Calculated properties

| Compound | Symmetry | Theory | Result |
|---|---|---|---|
| orthorhombic barium vanadium trisulfide | Cmc2₁, #36 | a test of r2SCAN's magnetic order (no splitting calculated) | mean altermagnetic splitting in HSE06 0.000 eV |
| Mn₂PtAl₂ | C2/m, #12 | r2SCAN+rVV10 | largest atomic moment 3.35 μB; magnetisation 0.00 T; size of the spin polarisation at Fermi level 0.0 %; lead of parallel spins over the best other order -55 meV per magnetic atom |